* loss of one H atom from adsorbed CH<sub>2</sub>C(O)CHC(CH)O to the Mo(111) surface, leaving CH<sub>2</sub>C(O)CHC(C)O* and H*: rev-vdW-DF2 C-H distance in the transition state (breaking bond) 1.49 Å, magnitude of the transition state's imaginary frequency (rigid slab) 895 cm-1, net Bader charge on the adsorbate in the transition state -2.63 e, zero-point correction to the forward barrier -0.15 eV